Computed values

* Nb (Im-3m, No. 229), unsupported nanowire of diameter 0.79 nm with its axis along [100], made, 9 atoms per unit cell: PBEsol on rescaled r²SCAN geometries (remark: this method missed its lab check on elements' work functions) work function 3.96 eV
* a-InGaZnO4 at a low density of 5.53 g/cm³, O atom (bonded to 1 Ga and 3 Zn; 2.80 Å from the defect) at an O vacancy holding one H (charge -1; as H on metal; the missing O was bonded to 1 In, 1 Ga and 1 Zn; nearest metals Ga at 1.8 Å, Zn at 1.9 Å, In at 2.6 Å, Ga at 2.8 Å and Ga at 3.4 Å): DFT (r2SCAN) (remark: not checked against measurements; a learned potential made the glass; metals trap two of the electrons, and in HSE06 such forms are almost never as stable as charge +1; without the cell's charged background, about 0.2 eV higher per unit of positive charge; with the core hole its sign may differ) initial-state O 1s binding-energy shift (relative to its element's mean in the defect-free film) 0.52 eV, initial-state O 1s binding-energy shift (relative to the same atom without the defect) 0.26 eV
* amorphous Ga-Zn-O with Ga:Zn = 1:2, Zn atom (with a share of the trapped electrons; neighbours O at 1.98, 2.04 and 2.05 Å; nearest metal Ga at 2.38 Å; 3.55 Å from the defect) at interstitial H (charge -1; as a hydroxyl; nearest metals Zn at 2.4 Å, Ga at 2.5 Å, Zn at 2.5 Å, Zn at 2.5 Å and Ga at 3.0 Å): HSE06 on r²SCAN geometries (remark: such values missed their lab check; a learned potential made the glass; metals trap two of the electrons, and in HSE06 such forms are almost never as stable as charge +1) quadrupole coupling C_Q of ⁶⁷Zn -24.5 MHz, field-gradient asymmetry η 0.60
* aqueous conversion of [Au(C2H3N3)(H2O)3]³⁺ (square planar, singlet, ligand bound by 1 ring N, protonated at ring N) to [Au(C2H4N3)(OH)(H2O)2]³⁺ (square planar, singlet, ligand bound by 1 ring N, protonated at ring N ×2), balanced by liquid water; ligand, in any protonation state: 1,2,4-triazole: ωB97M-V/SMD//B3LYP-D4 with no outer waters (remark: not checked against measurements) standard Gibbs energy change at 25 °C -6.8 kJ/mol